Computed values

At the r2SCAN+rVV10 level, the reaction [C4H9S]* + InMe3 → Me* + [C4H9S]InMe2* (InMe3 = trimethylindium) at a full inhibitor layer of butanethiol (bound by BuSH → C4H9S* + ½ H2; 5.9 per nm²), less one molecule per cell, on clean molybdenum (110) surface (1.54 nm² cell) (remark: not checked against measurements; other bonds change too) shows a ΔE, separated reactants → adsorbed products of -0.73 eV.
According to ωB97M-V/SMD//B3LYP-D4 with 12 explicit outer waters, the aqueous-phase ligand exchange between [Ta(C3H2O4)(OH)3(H2O)] and C3H4O4 yielding [Ta(C3H2O4)(C3H3O4)(OH)2(H2O)] + H2O (ligand, in any protonation state: malonate) (remark: not checked against measurements, and ωB97M-V/SMD's mean absolute error on binding constants is 1.8 log units) has a log Keq at 25 °C of -1.0 and a standard Gibbs free energy of reaction at 25 °C of 5.6 kJ/mol.
At the ωB97M-V//PBE0-D3(BJ) level, the gas-phase reaction Mo(iPrCp)2H2 + NH3 → Mo(iPrCp)H2(NH2) + iPrCpH (remark: not checked against measurements; the saddle lies below the separated products; the functionals disagree widely; the barrier from the reactants' complex may be much higher) shows a ΔH^‡ at 298 K for one step, referenced to isolated reactants of 217.0 kJ/mol, a single-step Gibbs energy of the transition state relative to separated reactants at 298 K and 1 bar of 265 kJ/mol, a single-step Gibbs energy of the transition state relative to separated reactants at 500 K and 1 bar of 299 kJ/mol and a single-step Gibbs energy of the transition state relative to separated reactants at 700 K and 1 bar of 331 kJ/mol.
At the optB88-vdW//PBE0-D3(BJ) level, the gas-phase reaction cyclo[C(CH3)(SiH3)CHCHCHCH] → cyclo[C(SiH3)CHCHCHCH] + CH3 (remark: not checked against measurements) shows a reaction enthalpy ΔrH at T = 298 K of 289.5 kJ/mol.